According to r²SCAN+rVV10, the (0001) surface of In2Bi4Se9 [P-3c1] has a surface energy γ of 0.29 J m⁻².
At the r²SCAN level, the (013) surface of Ni2Ru [Immm] shows a surface energy γ of 2.24 J m⁻².